Calculated properties

trigonal VMnKF6 in P312, No. 149, (0001) in-plane biaxial strain of -3%, no out-of-plane cell relaxation
functional: HLE16
max. atomic spin moment ms: 4.726 μB

C4H4O2 in P-1, at 2 GPa
functional: GLLB-SC
remark: doubtful
electron effective mass: 3.36 mₑ

trigonal SnSi4C in P3m1, No. 156
functional: BEEF-vdW
DOS within ~0.4 eV of EF: 0.190 states/eV per atom

orthorhombic Ni2Fe2Mn3 in Imm2, No. 44, at p = 10 GPa
functional: hybrid DFT (HSE06)
calculated bandgap: 0.00 eV

cubic SnSc3 in Pm-3m, No. 221
functional: DFT-PBEsol
K0: 70 GPa

cubic Ga8IrCu3 in Pm-3m, No. 221
functional: DFT (r2SCAN)
longitudinal sound velocity vl (polycrystalline): 4.289 km s⁻¹
transverse wave speed cT in a polycrystalline solid: 2.059 km s⁻¹
Debye temperature ΘD from the average sound velocity: 272.7 K

CaAl2As2 in R-3m, +3.6% shear strain between [1-100] and [11-20]
functional: DFT-PBEsol
E_strain: 4.429 meV/atom
shear stress σs: 1.716 GPa

rhombohedral Zn2Mg2S3Se in R-3m, No. 166
functional: DFT-PBEsol
atomic volume: 17.2 A^3/atom

trigonal SnCdPbTe3 in P3m1, No. 156, ε_biax = +2.4% in the (0001) plane
functional: HSEsol
calculated bandgap: 0.41 eV

tetragonal MnTl2SiTe4 in I-42m, No. 121
functional: GAM
atomic volume: 36.2 A^3/atom

tetragonal Sn2CuBeAs4 in I-4, No. 82
functional: DFT-PBEsol
DOS within ~0.2 eV of EF: 0.365 states/eV per atom

orthorhombic AlGa5N6 in Pmm2, No. 25
functional: DFT (r2SCAN)
cell length a: 3.170 Å
length of lattice vector b: 9.511 Å
lattice constant c: 4.482 Å
calculated density: 5.648 g cm⁻³
average nearest-neighbor distance: 1.928 Å